InGaZnO4 in the amorphous phase, Zn atom (bonded to 4 O; 3.89 Å from the defect) at an O vacancy holding two H (charge 0; as two H on metals; the missing O was bonded to 2 Ga and 1 Zn; nearest metals Ga at 1.7 Å, Ga at 1.9 Å, Zn at 2.0 Å, Zn at 3.8 Å and In at 3.9 Å) / r2SCAN (remark: such values missed their lab check; a learned potential made the glass) / quadrupole coupling C_Q of ⁶⁷Zn 16.8 MHz / field-gradient asymmetry η 0.88
isolated neutral B–Mn atom pair, lowest electronic state found / scalar-relativistic r²SCAN / highest occupied orbital energy (0.35 Å apart) -3.31 eV / highest occupied orbital energy (0.4 Å apart) -2.40 eV / highest occupied orbital energy (0.45 Å apart) -1.80 eV / highest occupied orbital energy (0.5 Å apart) -1.46 eV / highest occupied orbital energy (0.6 Å apart) -3.04 eV / highest occupied orbital energy (0.7 Å apart) -3.22 eV
COH(a) → CO(a) + H(a) on the Mo(111) facet / optB88-vdW//rev-vdW-DF2 (remark: not checked against measurements) / reaction energy (each species adsorbed separately) -0.97 eV
gas-phase reaction GeH3F → GeH2F + H / a collision-limit estimate on r²SCAN-D4//PBE0-D3(BJ) (remark: not checked against measurements) / log10 of an upper bound on the high-pressure rate constant in s⁻¹ (200 °C) -20.4 / log10 of an upper bound on the high-pressure rate constant in s⁻¹ (300 °C) -13.8 / log10 of an upper bound on the high-pressure rate constant in s⁻¹ (400 °C) -9.2
the second transition state in the aqueous cleavage of the Si-N bond of Si(NH2)3-N(CH3)SiH3 (a cluster model of SiCN) by acid hydrolysis with H3O⁺, 3 further explicit waters, etchant at 1 mol/L, associative path; at this point: H transfer / ωB97M-V/SMD//B3LYP-D4 / Si-N Wiberg bond order (bond to the leaving group) 0.67 / intrinsic atomic orbital charge on the central Si 1.70 e / intrinsic atomic orbital charge on the leaving N -1.01 e
otherwise H-covered Si(111), band of the Si-H stretch of SiH bonded to three Si (one mode per cell) at the reacting site after the step SiH4(g) → SiH3* + H* (at two neighbouring top atoms (bare Si and bare Si)), 1.2 nm² cell / PBEsol (remark: not checked against measurements; the product may have lower forms) / infrared intensity (per cell, field normal to the surface) 8.5 km/mol
the gas-phase dissociative ionization e⁻ + TeO2Br2 → TeOBr2⁺ + O + 2 e⁻ / CCSD(T)//ωB97X-D3(BJ) (remark: not checked against measurements) / thermochemical threshold energy at 0 K 12.28 eV
zinc-blende AlSb, germanium dopant on an antimony site, charge -1, no free-carrier scattering, 1e20 defects/cm³ / HSE06 (partly with r²SCAN force constants) + T-matrix and Boltzmann transport (remark: the same calculation in r2SCAN missed its lab check on dopants that give free carriers) / mean phonon-defect scattering rate from the mass change alone (0.5 THz) 0.010 ns⁻¹ / mean phonon-defect scattering rate from the mass change alone (1 THz) 0.18 ns⁻¹ / mean phonon-defect scattering rate from the mass change alone (1.5 THz) 1.3 ns⁻¹ / mean phonon-defect scattering rate from the mass change alone (2 THz) 6.8 ns⁻¹ / mean phonon-defect scattering rate from the mass change alone (3 THz) 32 ns⁻¹
relaxed Si0.5Ge0.5(001) capped with SiO2, O atom (bonded to 2 Si at 1.63 to 1.67 Å with an angle of 117°; 3.1 Å from the defect's centre; 0.4 Å into the amorphous SiO2 from the interface) at a Ge dangling bond (backed by two Si and one Ge) (charge +1; 1.7 Å into the Si0.5Ge0.5 from the interface) in a stack / PBEsol ΔSCF on HSE06 geometries (remark: atoms' shifts narrowly missed their lab check; one small model of the interface; the alloy is an ordered stand-in; a final state kept from drawing electrons into an empty level) / core-level O 1s binding-energy shift (relative to the same atom without the defect) 0.38 eV / initial-state part of the O 1s shift (relative to the same atom without the defect) 0.48 eV / final-state (screening) part of the O 1s shift (relative to the same atom without the defect) -0.10 eV
the aqueous equilibrium [Ge(OH)6]²⁻ + HF ⇌ [GeF(OH)5]²⁻ + H2O / ωB97M-V/C-PCM//B3LYP-D4 with no outer waters (remark: not checked against measurements, and ωB97M-V/SMD's mean absolute error on binding constants is 8.1 log units) / log10 of the equilibrium constant at 25 °C 12.6
Al2Cu in #140, chromium dopant on an aluminum site / r2SCAN (remark: not checked against measurements) / solution energy (against bulk Cr and bulk Al) 0.50 eV
amorphous organosilicate dielectric (SiCOH) with a CH2 bridge fraction of 0.25 (model composition Si32C16O48H32), reaction Si-O + HF → Si-F + H-O of one molecule with one Si-O bond, at one 1.62 Å bond picked for a low product, with the attacked Si bonded to 4 O, and the leaving O to 2 Si at an angle of 162° to the bond / transition-state theory on r²SCAN+rVV10 (remark: not checked against measurements; the glass is a bond-switching model; no tunnelling or back reaction) / log10 of the prefactor in s⁻¹ (including the zero-point term, 900 °C) 12.4
orthorhombic Hf0.5Zr0.5O2 capacitor with TiN(111) electrodes and an excess of 5.6 oxygen atoms per nm², Zr atom (bonded to 1 H at 1.91 Å and 7 O at 2.11 to 2.44 Å; bonded to the added H; 2.8 Å into the orthorhombic Hf0.5Zr0.5O2 from the electrode's outer plane that the polarization points away from) at interstitial H (2.2 Å into the orthorhombic Hf0.5Zr0.5O2 from the electrode's outer plane that the polarization points away from) in a stack / LAK ΔSCF on r²SCAN geometries (remark: atoms' shifts narrowly missed their lab check; one small model of the interface; the oxide has a head-to-head domain wall; a final state screened by an electron from the metal, up to 1 eV under the poorly screened one; the oxide's binding energies are probably too high) / difference of the Zr 3d binding energy from that of gaseous ZrF4 (the solid's counted from the Fermi level, and the gas's from the vacuum level) -9.07 eV
Rh(111) under 3% of biaxial tension / r²SCAN+rVV10 (remark: the slab's magnetism may be an artefact) / work function 5.06 eV
tetragonal GeO2, aluminum dopant on a germanium site neighboring a hydrogen interstitial defect, charge 0, atom: Al with 6 O at 1.82 to 1.99 Å, part of the defect / HSE06 ΔSCF on r²SCAN geometries (remark: such values missed their lab check, which had only other elements) / core-level Al 2p binding-energy shift (relative to Al on Ge's site at charge -1) 0.60 eV
gaseous Se(tBu)Cl, name: (tert-butyl)chloroselenium / ωB97X-D3(BJ) / zero-point energy 3.373 eV
AlN in the flat-layer P6_3/mmc-type hexagonal structure (planarity imposed), with Ca on 4.17% and Hf on 4.17% of cation sites, stress-free, one quasi-random Al44Ca2Hf2N48 cell / HSE06 on r²SCAN+rVV10 geometries (remark: this method missed its lab check) / calculated band gap (counting any defect levels) 4.06 eV
rock salt Al0.75Sc0.25N with Zn on 8.33% of the cation sites and Si on 8.33% of the cation sites, stress-free, one quasi-random Al28Sc12Si4Zn4N48 cell / r²SCAN+rVV10 (remark: this method missed its lab check) / energy relative to the wurtzite phase 251.4 meV per formula unit
amorphous In-Ga-Zn oxide (In:Ga:Zn = 1:1:4), Zn atom (neighbours O at 1.87, 1.88, 2.07 and 2.21 Å; nearest metal Zn at 2.88 Å; 2.3 Å from the defect) at an O vacancy (charge +2; the missing O was bonded to 1 Ga and 3 Zn; nearest metals Zn at 1.8 Å, Zn at 2.3 Å, Zn at 2.3 Å, Ga at 2.3 Å and Ga at 3.2 Å) / r2SCAN (remark: such values missed their lab check; a learned potential made the glass; includes a lasting rearrangement of the glass) / quadrupole coupling C_Q of ⁶⁷Zn 33.4 MHz / field-gradient asymmetry η 0.83
stack of MoS2, MoS2 and WS2 (bottom to top) in AbA BcB CbC stacking, sites lettered from the bottom, anions in capitals, strained to a common lattice / r²SCAN+rVV10 (remark: not checked against measurements) / spacing between the facing atomic planes of layers 1 and 2 (from the bottom) 3.099 Å / spacing between the facing atomic planes of layers 2 and 3 (from the bottom) 3.128 Å
interstitial B in amorphous TaN, relaxed from the largest voids, mean over sites / r2SCAN (remark: not checked against measurements; a learned potential made the glass) / solution energy (against bulk B) 0.53 eV
Mg in #139, (100) top surface, current along [001], single crystal with fully diffuse surfaces / r²SCAN + a Boltzmann size-effect model (remark: in this method it relaxed into a higher symmetry; the lattice has imaginary phonons at 295 K in one or more functionals) / thin-film resistivity at 295 K (5 nm thick) 10.9 μΩ cm / thin-film resistivity at 295 K (10 nm thick) 7.38 μΩ cm / thin-film resistivity at 295 K (20 nm thick) 5.39 μΩ cm
cubic (B1) Al0.67Sc0.33N with 2.08% cation-site Ca and 2.08% anion-site O substitution, stress-free, one quasi-random Al31Sc16CaN47O cell / r²SCAN+rVV10 (remark: the same calculation in HSE06 missed its lab check) / calculated band gap (counting any defect levels) 1.78 eV
wurtzite AlN in P63mc, Ca on Al's site, charge -1, no free-carrier scattering, averaged over directions / r²SCAN + T-matrix and Boltzmann transport (remark: this method missed its lab check on dopants that give free carriers; the defect's scattering is probably a little low) / threshold defect concentration (lowering the lattice thermal conductivity at 300 K by 10%) 4.6e+18 cm⁻³ / threshold defect concentration (lowering the lattice thermal conductivity at 300 K by 50%) 8.3e+19 cm⁻³